DFT results

According to B3LYP-D4/C-PCM with no outer waters, [ReO3(C4H5O6)(H2O)] in aqueous solution (distorted octahedral, singlet, ligand bound by 1 alcohol O and 1 carboxyl O, protonated at alcohol O and carboxyl O ×2; ligand, in any protonation state: L-tartrate) has a Re–O_alcohol distance to the ligand of 1.996 Å, a Re–O(carboxyl) bond length of 2.324 Å, a shortest bond length from Re to oxo of 1.714 Å, a longest Re=O bond length of 1.724 Å and a Re–OH2 bond length of 2.305 Å.